DFT results

At the ωB97X-D3(BJ) level, the gas-phase formation of SiH$_2$ClOCH(CH$_3$)$_2$ and HCl from SiH$_2$Cl$_2$ and CH$_3$CH(CH$_3$)OH by protonolysis shows a S(TS) − S(separated reactants) at 298 K and 1 bar on the singlet spin surface of -180.8 J/(mol K) and a ΔZPE‡ (singlet, relative to separated reactants) of 0.0 kJ mol⁻¹.

According to ωB97X-D3(BJ), the silyl-transfer reaction Zn(C$_2$H$_5$)$_2$ + Si$_2$H$_6$ → Zn(C$_2$H$_5$)(SiH$_3$) + SiH$_3$CH$_2$CH$_3$ in the gas phase has a S(TS) − S(separated reactants) at 298 K and 1 bar on the singlet spin surface of -176.5 J/(mol K) and a ΔZPE‡ (singlet, relative to separated reactants) of 7.2 kJ mol⁻¹.

According to ωB97X-D3(BJ), the gas-phase metathesis of Rh(CH$_2$CHCH$_2$)(CO)$_2$ with SiH$_3$N(CH$_3$)$_2$ to form Rh(N(CH$_3$)$_2$)(CO)$_2$ and SiH$_3$CH$_2$CHCH$_2$ has a S(TS) − S(separated reactants) at 298 K and 1 bar on the singlet spin surface of -213.3 J/(mol K) and a ΔZPE‡ (singlet, relative to separated reactants) of 9.4 kJ mol⁻¹.

According to ωB97X-D3(BJ), the gas-phase reaction Hf(CH3)2Cp2 + cyclo[NHSiH2NHSiH2] → Hf(NHSiH2NHSiH2(cyclo[CHCHCHCHCH]))(CH3)2Cp (second reactant: a molecular model of a silazane ring of two Si; surface modeled: silicon nitride) (remark: another of the model's groups binds in the highest saddle, which may lie too low; a structure keeps a stray imaginary mode) has a S(TS) − S(separated reactants) at 298 K and 1 bar on the singlet spin surface of -201.7 J/(mol K) and a ΔZPE‡ (singlet, relative to separated reactants) of 8.1 kJ mol⁻¹.

According to ωB97X-D3(BJ), the gas-phase reaction HF + cyclo[CH2SiH2CH2SiH2] → CH3SiH2CH2SiH2F (second reactant: a molecular model of a carbosilane ring of two Si; surface modeled: a low-k organosilicate) has a S(TS) − S(separated reactants) at 298 K and 1 bar on the singlet spin surface of -133.6 J/(mol K) and a ΔZPE‡ (singlet, relative to separated reactants) of -0.5 kJ mol⁻¹.

According to ωB97X-D3(BJ), the gas-phase silylation InCl3 + SiH2Cl2 → In(SiHCl2)Cl2 + HCl has a S(TS) − S(separated reactants) at 298 K and 1 bar on the singlet spin surface of -150.5 J/(mol K) and a ΔZPE‡ (singlet, relative to separated reactants) of -7.7 kJ mol⁻¹.

According to ωB97X-D3(BJ), the gas-phase reaction HfI4 + Si(OH)(NH2)3 → Hf(OSi(NH2)3)I3 + HI (second reactant: a molecular model of a silanol on nitride; surface modeled: silicon nitride) (remark: another of the model's groups binds in the highest saddle, which may lie too low) has a S(TS) − S(separated reactants) at 298 K and 1 bar on the singlet spin surface of -192.4 J/(mol K) and a ΔZPE‡ (singlet, relative to separated reactants) of -8.1 kJ mol⁻¹.

At the ωB97X-D3(BJ) level, the gas-phase oxidative addition IrH(CO)3 + HCl → IrH2Cl(CO)3 shows a S(TS) − S(separated reactants) at 298 K and 1 bar on the singlet spin surface of -140.7 J/(mol K) and a ΔZPE‡ (singlet, relative to separated reactants) of 1.6 kJ mol⁻¹.

At the ωB97X-D3(BJ) level, the gas-phase formation of Ti(HCOO)F$_3$ and HF from TiF$_4$ and HCOOH by protonolysis shows a S(TS) − S(separated reactants) at 298 K and 1 bar on the singlet spin surface of -154.3 J/(mol K) and a ΔZPE‡ (singlet, relative to separated reactants) of 0.3 kJ mol⁻¹.

According to ωB97X-D3(BJ), the gas-phase formation of BBr$_2$NHNH$_2$ and HBr from BBr$_3$ and N$_2$H$_4$ by protonolysis has a S(TS) − S(separated reactants) at 298 K and 1 bar on the singlet spin surface of -158.3 J/(mol K) and a ΔZPE‡ (singlet, relative to separated reactants) of -0.9 kJ mol⁻¹.

According to ωB97X-D3(BJ), NbCl$_5$ + SiH(CH$_3$)$_3$ → NbHCl$_4$ + SiCl(CH$_3$)$_3$ (gas-phase ligand exchange) has a S(TS) − S(separated reactants) at 298 K and 1 bar on the singlet spin surface of -170.9 J/(mol K) and a ΔZPE‡ (singlet, relative to separated reactants) of 4.1 kJ mol⁻¹.

According to ωB97X-D3(BJ), the gas-phase protolysis WH2Cp2 + HI → WHCp2I + H2 has a S(TS) − S(separated reactants) at 298 K and 1 bar on the singlet spin surface of -135.6 J/(mol K) and a ΔZPE‡ (singlet, relative to separated reactants) of 4.8 kJ mol⁻¹.

According to ωB97X-D3(BJ), the oxidative addition Pt(CH$_3$)$_2$(CO)(g) + NH$_3$(g) → PtH(CH$_3$)$_2$(NH$_2$)(CO)(g) has a S(TS) − S(separated reactants) at 298 K and 1 bar on the singlet spin surface of -156.3 J/(mol K) and a ΔZPE‡ (singlet, relative to separated reactants) of -0.8 kJ mol⁻¹.

According to ωB97X-D3(BJ), the gas-phase abstraction pathway from In(CH$_3$)$_3$ + CH$_3$ to In(CH$_2$)(CH$_3$)$_2$ + CH$_4$ has an entropy of activation at 298 K with respect to the free reactants (doublet channel, 1 bar standard state) of -131.1 J/(mol K) and a ΔZPE‡ (doublet, relative to separated reactants) of -1.2 kJ mol⁻¹.

According to ωB97X-D3(BJ), the gas-phase reaction Al(CH3CH(CH3)O)(CH3)2 + HOSiH2OSiH2OH → Al(OSiH2OSiH2OH)(CH3)2 + CH3CH(CH3)OH (path: proton relay through the neighboring OH; second reactant: a molecular model of a pair of neighbouring silanols; surface modeled: silica) has a S(TS) − S(separated reactants) at 298 K and 1 bar on the singlet spin surface of -246.8 J/(mol K) and a ΔZPE‡ (singlet, relative to separated reactants) of -3.3 kJ mol⁻¹.

According to ωB97X-D3(BJ), the gas-phase formation of SiHCl$_2$OOH and H$_2$ from SiH$_2$Cl$_2$ and H$_2$O$_2$ by protonolysis has a S(TS) − S(separated reactants) at 298 K and 1 bar on the singlet spin surface of -163.1 J/(mol K) and a ΔZPE‡ (singlet, relative to separated reactants) of -6.2 kJ mol⁻¹.